First-principles data

compound & functional & relative energy vs. the Pna21 polymorph [meV/atom] \\
\hline
chalcopyrite MgN$_{2}$Si & SevenNet-0+D3(BJ) (machine-learned potential) & 29.90 \\